DFT results

| formula | space group | system | theory | remark | average defect scattering rate of 1.5 THz phonons from the force-constant difference alone [ns⁻¹] | average defect scattering rate of 2 THz phonons from the force-constant difference alone [ns⁻¹] | average defect scattering rate of 3 THz phonons from the force-constant difference alone [ns⁻¹] | average defect scattering rate of 4 THz phonons from the force-constant difference alone [ns⁻¹] | average defect scattering rate of 6 THz phonons from the force-constant difference alone [ns⁻¹] |
|---|---|---|---|---|---|---|---|---|---|
| β-Ga2O3 | C2/m | Si on O's site, threefold (two tetrahedral Ga neighbors) O site, neutral, Si relaxed off the site, 1e20 defects/cm³ | PBEsol (partly with r2SCAN force constants) + T-matrix and Boltzmann transport | the same calculation in r2SCAN missed its lab check | 4.0 | 23 | 130 | 120 | 130 |